First-principles data

r2SCAN run on NaNbO2 in P63/mmc finished: density = 5.64 g/cm³, energy above competing phases = -88 meV/atom, cohesive energy = 5.76 eV/atom
r2SCAN+rVV10 run on TiNb5SnTe in Fmmm finished: density = 8.67 g/cm³, cohesive energy = 5.90 eV/atom, states at Fermi level = 0.77 per eV per atom
r2SCAN run on Zn3GaO4 in I-42m finished: density = 5.62 g/cm³, energy above competing phases = 131 meV/atom, cohesive energy = 3.86 eV/atom, states at Fermi level = 0.10 per eV per atom
r2SCAN+rVV10 run on ZnIn6SiAs2Se9 in P3m1 finished: density = 4.71 g/cm³, energy above competing phases = 45 meV/atom, cohesive energy = 3.35 eV/atom
r2SCAN+rVV10 run on LiIrIn2 in Fm-3m finished: density = 10.60 g/cm³, energy above competing phases = -25 meV/atom, cohesive energy = 4.02 eV/atom, states at Fermi level = 0.35 per eV per atom
r2SCAN+rVV10 run on BiSnTe in P-3m1 finished: density = 7.47 g/cm³, energy above competing phases = 38 meV/atom, cohesive energy = 2.99 eV/atom, states at Fermi level = 0.14 per eV per atom
r2SCAN run on B3 beryllium sulphide finished: density = 2.35 g/cm³, energy above competing phases = -1225 meV/atom, cohesive energy = 4.59 eV/atom; vs expt.: density = 2.36 g/cm³ (ZnS type), cohesive energy = 200.8 kcal/mol (zincblende)
r2SCAN+rVV10 run on zinc-blende CdS in F-43m finished: density = 4.80 g/cm³, energy above competing phases = -394 meV/atom, cohesive energy = 2.97 eV/atom; vs expt.: density = 4.82 g/cm³ (cubic); CdS (phase not stated): cohesive energy = 128 kcal/mol, or 2.78 eV per atom (atomization energy per formula unit)
r2SCAN run on SiC2 (silicon dicarbide) in P42/mmc finished: density = 2.03 g/cm³, energy above competing phases = 706 meV/atom, cohesive energy = 6.13 eV/atom, states at Fermi level = 0.14 per eV per atom
r2SCAN+U run on V6Si2O13 in P-1 finished: density = 3.97 g/cm³, energy above competing phases = 20 meV/atom
r2SCAN run on VMn2Co3Ge3 in Pnma finished: density = 7.89 g/cm³, energy above competing phases = 58 meV/atom, cohesive energy = 4.33 eV/atom, states at Fermi level = 0.39 per eV per atom
r2SCAN run on LiMg2AlS4 in I-42m finished: density = 2.05 g/cm³, energy above competing phases = 18 meV/atom, cohesive energy = 4.11 eV/atom
r2SCAN run on La6(B3O9)(BO3)3 in Pm finished: density = 5.03 g/cm³, energy above competing phases = 42 meV/atom, cohesive energy = 7.03 eV/atom; vs expt.: La6(B3O9)(BO3)3 (high-temperature monoclinic, P21/m): density = 5.06 g/cm³ (directly measured density)
r2SCAN run on SiSeS in I41/a finished: density = 1.87 g/cm³, cohesive energy = 4.00 eV/atom; vs expt.: SiSeS (phase not stated): density = 2.67 g/cm³ (orthorhombic, shock-synthesised, X-ray density)
r2SCAN run on Na2MgZrS4 in P2/m finished: density = 3.00 g/cm³, energy above competing phases = 11 meV/atom, cohesive energy = 4.36 eV/atom
r2SCAN run on AcTa2O6 in P4/mmm finished: density = 8.88 g/cm³, energy above competing phases = 42 meV/atom, cohesive energy = 7.31 eV/atom, states at Fermi level = 0.34 per eV per atom
r2SCAN run on LiY2S3 in C2/m finished: density = 3.79 g/cm³, energy above competing phases = 12 meV/atom, cohesive energy = 5.29 eV/atom, states at Fermi level = 0.31 per eV per atom
r2SCAN run on SrBiGaTiO6 in Pm finished: density = 6.52 g/cm³, energy above competing phases = 52 meV/atom, cohesive energy = 5.39 eV/atom
r2SCAN run on Pd6Ga2O9 in F222 finished: density = 7.17 g/cm³, energy above competing phases = 106 meV/atom, cohesive energy = 4.19 eV/atom
r2SCAN run on ScRh(BO3)2 in R-3 finished: density = 4.62 g/cm³, energy above competing phases = 13 meV/atom, cohesive energy = 6.39 eV/atom
r2SCAN run on Co4GeB in Pnma finished: density = 8.60 g/cm³, energy above competing phases = 83 meV/atom, cohesive energy = 4.88 eV/atom, states at Fermi level = 0.49 per eV per atom
r2SCAN run on CaGdTiTaO7 in Imma finished: density = 6.56 g/cm³, energy above competing phases = 4 meV/atom, cohesive energy = 6.99 eV/atom
r2SCAN run on Ni2MnS3 in P-3m1 finished: density = 4.96 g/cm³, energy above competing phases = 43 meV/atom, cohesive energy = 4.22 eV/atom
r2SCAN run on Tl2In4GeSe8 in P21 finished: density = 5.81 g/cm³, energy above competing phases = 64 meV/atom, cohesive energy = 3.09 eV/atom